{"formula": "K2S", "sg": "Fm-3m", "xc": "GW (G0W0 from PBE)", "calculated bandgap [eV]": 4.08}